1. Li2CrHf2S6 (C2/m): r2SCAN meta-GGA electron density-of-states effective mass 1.3 m0, conduction-band effective DOS at 300 K 3.6e+19 cm⁻³, splitting between the lowest CB and the next like-spin CB 0.17 eV, hole mass 2.4 m0, m*_DOS,h 2.4 m0, 300 K effective density of valence-band states N_V 9.4e+19 cm⁻³
2. Ba2Ti6O11N2 (Cm): r2SCAN meta-GGA electron density-of-states effective mass 7.8 m0, conduction-band effective DOS at 300 K 5.5e+20 cm⁻³, energy separation between the two lowest conduction bands 0.06 eV, hole mass 5.7 m0, m*_DOS,h 4.9 m0, 300 K effective density of valence-band states N_V 2.7e+20 cm⁻³
3. Mg2InVO6 (R3): r2SCAN meta-GGA electron density-of-states effective mass 5.8 m0, conduction-band effective DOS at 300 K 3.5e+20 cm⁻³, energy separation between the two lowest conduction bands 0.23 eV, hole mass 2.2 m0, m*_DOS,h 3.8 m0, 300 K effective density of valence-band states N_V 1.9e+20 cm⁻³
4. (VO)3(AsO4)2·2H2O (P-1): r2SCAN+U electron density-of-states effective mass 4.4 m0, conduction-band effective DOS at 300 K 2.3e+20 cm⁻³, splitting between the lowest CB and the next like-spin CB 0.00 eV, separation between the spin-up and spin-down conduction band minima 0.80 eV, hole mass 10 m0, m*_DOS,h 4.8 m0